Simulation summary

Q: What does PBEsol give for a manganese-for-titanium substitution in K2NiF4-type strontium orthotitanate (1 in every 5 substituted) (remark: doubtful: differences from other cells or methods may come from unequal k-meshes, smearings or other settings)?
A: The largest on-site spin moment is 2.427 Bohr magnetons.

Q: What does rev-vdW-DF2 give for the neutral lithium vacancy in RbLiCdS2 (C2/m, No. 12) (30-atom supercell, elemental reference states) (remark: doubtful: it includes the strain energy of another functional's geometry)?
A: The E_f is 3.31 eV.

Task: estimate the HISS result for a silicon-for-germanium substitution in MnFeGe (Pnma, No. 62) (12.5% Si doping).
Answer: near-Fermi-level density of states (DOS, window half-width ≈ 0.4 eV) 0.297 states/eV per atom, spin polarisation near the Fermi level -1.13 %, net magnetic moment of the simulation cell (spin only) 46.36 Bohr magnetons and largest on-site spin moment 3.795 Bohr magnetons

Task: estimate the r²SCAN result for the (001) In2S2Se surface (C2/c, No. 15) (d_slab = 14.9 Å).
Answer: E_vac − E_VBM 6.69 eV